DFT results

We ran PBEsol on ordered PbMgS1.75Se0.25 in Cm, No. 8 and found that its harmonic mean of the directional hole effective masses is 0.376 m_0.

When KTlCl2 in P-3m1, No. 164 is calculated with PBE, the harmonic mean of the directional hole effective masses is 1.347 m_0, the GH is 7.58 GPa, the VRH Young's modulus is 19.92 GPa, the c11 is 24.48 GPa and the c12 is 13.55 GPa.

When rock-salt AgCl (+0.8% biaxial strain in the (111) plane) is calculated with PBE (remark: doubtful), the harmonic mean of the directional hole effective masses is 0.729 m_0.

We ran PBEsol on YScInN3 in Imm2, No. 44 (remark: doubtful) and found that its harmonic mean of the directional hole effective masses is 0.612 m_0.

When ordered Sn0.25Ge0.75O2 in Cmmm, No. 65 (+2.4% uniaxial strain along [010]) is calculated with revPBE+D3(BJ), the harmonic mean of the directional hole effective masses is 1.522 m_0.

When Ruddlesden–Popper Sr3Ti2O7 in I4/mmm (-1% biaxial strain in the (001) plane) is calculated with PBE, the harmonic mean of the directional hole effective masses is 1.427 m_0, the E_strained − E_unstrained is 2.475 meV per atom and the direction-averaged in-plane stress σip (positive for tension) is -2.956 GPa.

When Li3PS4 in I-42m, No. 121 (+2% uniaxial strain along [110], other dimensions held) is calculated with RPBE+D3 (remark: doubtful), the harmonic mean of the directional hole effective masses is 1.316 m_0.

When a free-standing 2D crystal of InS is calculated with SCAN, the harmonic mean of the directional hole effective masses is 0.533 m_0.

When In2PO5 in P-1, No. 2 (-0.5% biaxial strain in the (001) plane) is calculated with PBE (remark: doubtful), the harmonic mean of the directional hole effective masses is 2.140 m_0.

When Cs2CdSeSO6 in R3m, No. 160 (at 1.5 GPa) is calculated with PBEsol (remark: doubtful), the harmonic mean of the directional hole effective masses is 6.028 m_0.

We ran rev-vdW-DF2 on BiFeO3 in P4mm, No. 99 (+0.8% biaxial strain in the (001) plane) (remark: doubtful) and found that its harmonic mean of the directional hole effective masses is 2.324 m_0.

When GeZnO2 in Pmma, No. 51 is calculated with r2SCAN+rVV10, the harmonic mean of the directional hole effective masses is 0.940 m_0.

When CsKAgSbCl6 in P4/nmm, No. 129 is calculated with PBE (remark: doubtful), the harmonic mean of the directional hole effective masses is 0.384 m_0.

We ran r2SCAN on HgZn4Se4Te in Imm2 (+1.2% biaxial strain in the (001) plane) and found that its harmonic mean of the directional hole effective masses is 0.213 m_0.

We ran PBE on a free-standing 2D crystal of ZrSn3S4Se4 (remark: doubtful: the gap is so narrow that the bands may be inverted) and found that its harmonic mean of the directional hole effective masses is 0.330 m_0.

When Cd3Be3SSe5 in P3m1, No. 156 (-3% biaxial strain in the (0001) plane) is calculated with PBE, the harmonic mean of the directional hole effective masses is 0.367 m_0, the E_strained − E_unstrained is 13.20 meV per atom and the direction-averaged in-plane stress σip (positive for tension) is -3.270 GPa.